Computed values

r2SCAN+rVV10 run on InGa3Se4 (P3m1) finished: electron band mass = 0.13 m0
GFN1-xTB (tight binding) run on 8H-SiC (P63mc), biaxial ε∥ = -0.8%, (0001) plane finished: electron band mass = 0.54 m0; vs experiment: unstrained SiC (phase not stated): electron mass 0.6 m_e (mean value)
optB86b-vdW run on LiSbO3 (R-3) finished: electron band mass = 0.44 m0
PBE+D3(BJ) run on W3MoS2Se6 (P3m1), biaxial ε∥ = +1.6%, (0001) plane (remark: doubtful: the gap is so narrow that the bands may be inverted) finished: electron band mass = 0.69 m0
PBEsol run on ScAl3O6 (R3) finished: electron band mass = 2.39 m0
PBEsol run on RbBiSe2 (R-3m) finished: electron band mass = 0.17 m0
GLLB-SC run on Ca2ZnN2 (I4/mmm), +2.4% equibiaxial strain in (001), other strain components zero finished: electron band mass = 0.44 m0
PBE run on InGaO3 (Cm) finished: electron band mass = 0.18 m0
PBE run on Ga2PAs (P3m1), on the lattice of Al2PAs finished: electron band mass = 0.10 m0
PBE run on BaSe2 (I4/mmm) (remark: doubtful) finished: electron band mass = 0.67 m0
PBE run on cubic perovskite CaZrO3 finished: electron band mass = 0.53 m0
PBEsol run on ZnSnN2 (R-3m), on the lattice of ZnGeN2 finished: electron band mass = 0.30 m0
r2SCAN+rVV10 run on Mo3WS8 (Imm2) (remark: doubtful) finished: electron band mass = 0.61 m0
PBEsol run on Ga3AlN4 (Pm), at 5 GPa finished: electron band mass = 0.22 m0
MS2 run on ZrGeO4 (Cmmm) finished: electron band mass = 0.35 m0
PBE run on LaScO3 (P3m1) finished: electron band mass = 0.97 m0